BaHfN2O8 (C2/m) | DD-r2SCANH | theoretical band gap 6.80 eV